Calculated properties

crystal  space group  case  theory  remark  substitution energy [eV]
hexagonal Nb3Te4  P63/m, #176  chlorine at the tellurium position (Cl_{Te}) (6-fold site), 1 out of 16  AM05  doubtful: it includes the strain energy of another functional's geometry  0.3
A15 Nb3Te  -  scandium at the niobium position (Sc_{Nb}), 1 out of 24  HSE06  -  0.0
monoclinic Hf5S6Se2Te2  Cm, #8  lutetium at the hafnium position (Lu_{Hf}) (next to 4 S, 1 Se and 1 Te), 1 out of 10  MACE-MPA-0+D3(BJ) (machine-learned potential)  -  -0.5
monoclinic BaH2At  Cm, #8  tellurium at the astatine position (Te_{At}) (22-fold site), 1 out of 8  HSE06  doubtful: it includes the strain energy of another functional's geometry  2.6
monoclinic Cu2SnTe3  Cm, #8  cadmium at the copper position (Cd_{Cu}), 1 out of 10  PET-OMAD-S (machine-learned potential)  -  -0.3
beta-WB  Cmcm  Re substituting for W, 1 in 14  PET-OMAD-S (machine-learned potential)  -  0.6
monoclinic BeCdZn2S4  Cm, #8  selenium at the sulfur position (Se_{S}) (site 1 of 8), 1 out of 16  MACE-MPA-0 (machine-learned potential)  -  0.3
rhombohedral Al6Ge5  R-3c, #167  magnesium at the aluminum position (Mg_{Al}), 1 out of 24  PBEsol  -  0.1
trigonal ZrPd2O6  P-31m, #162  silver at the palladium position (Ag_{Pd}), 1 out of 6  SevenNet-0 (machine-learned potential)  -  1.7
orthorhombic Zr5Al2Sn  Fmmm, #69  hafnium at the zirconium position (Hf_{Zr}) (14-fold site), 1 out of 20  r²SCAN-L  doubtful: it includes the strain energy of another functional's geometry  0.1
monoclinic K2H2MnOF5  P21/m, #11  nitrogen at the oxygen position (N_{O}), 1 out of 4  r²SCAN+rVV10  not the ground state; doubtful: it includes the strain energy of another functional's geometry  4.4
V5Mo  P-3m1  Nb substituting for V (site 1 of 3), 1 in 30  HSE06  doubtful: it relaxed to a cell whose proportions differ from the given one's by over 8%  0.3
Zr3Pt2PdZn3  P31m  Al substituting for Zn, 1 in 9  r2SCAN  -  -0.7
In4SbTe3  I4/mmm  Se substituting for Te (site 2 of 2), 1 in 12  OFR2  doubtful: it includes the strain energy of another functional's geometry  -0.3
MgAu6  P4/mmm  Li substituting for Au (8-fold site), 1 in 24  PBEsol  -  -0.9
tetragonal Pd9CuBi2  P4/mmm, #123  antimony at the bismuth position (Sb_{Bi}), 1 out of 4  PBEsol  -  -0.6
tetragonal W2FeB2  P4/mbm, #127  aluminum at the boron position (Al_{B}), 1 out of 12  PBEsol  -  3.1
monoclinic Y5ScN6  C2/m, #12  hafnium at the yttrium position (Hf_{Y}) (site 3 of 3), 1 out of 15  PET-OMAD-S (machine-learned potential)  -  -0.9
monoclinic TaPd3  P21/m, #11  copper at the palladium position (Cu_{Pd}) (site 4 of 4), 1 out of 24  rMS-RPBEl  doubtful: it includes the strain energy of another functional's geometry  0.7
Ti5Sn3  P63/mcm  Be substituting for Sn, 1 in 12  PBEsol  -  1.3
rhombohedral In3Te4  R-3m, #166  rhodium at the indium position (Rh_{In}) (site 2 of 2), 1 out of 12  rVV10  -  0.0
cubic MnAl12  Im-3, #204  zinc at the aluminum position (Zn_{Al}), 1 out of 24  PET-OMat-S (machine-learned potential)  -  0.2
NbPt12Al3  P4/mmm  Cd substituting for Al (site 2 of 2), 1 in 6  r²SCAN+SOC  doubtful: it includes the strain energy of another functional's geometry  1.8
tetragonal AuTlS2  P4/mbm, #127  gallium at the thallium position (Ga_{Tl}), 1 out of 8  r2SCAN  -  1.0
cubic ScRhCu4  F-43m, #216  lutetium at the scandium position (Lu_{Sc}), 1 out of 4  TM  -  0.0
phi-AgIn2  I4/mcm  Ga substituting for Ag, 1 in 8  PBEsol  -  0.2
monoclinic Cs2GeSb2  C2/c, #15  lead at the germanium position (Pb_{Ge}), 1 out of 6  r2SCAN  -  0.2
orthorhombic Ca4NAsTe  Cmcm, #63  sulfur at the arsenic position (S_{As}), 1 out of 4  r2SCAN  -  -0.3
hexagonal Y2SnN  P63/mmc, #194  oxygen at the nitrogen position (O_{N}), 1 out of 8  PBEsol  -  -2.2
tetragonal Sc3Co2Ga  P4/mmm, #123  nickel at the cobalt position (Ni_{Co}), 1 out of 8  MACE-MPA-0 (machine-learned potential)  -  -0.3
gamma2-Cr5Al8  -  tin at the aluminum position (Sn_{Al}) (next to 9 Al and 3 Cr), 1 out of 16  PET-OMat-S (machine-learned potential)  -  1.8
cubic Nb3Ir  Pm-3n, #223  tin at the iridium position (Sn_{Ir}), 1 out of 8  r2SCAN  -  1.5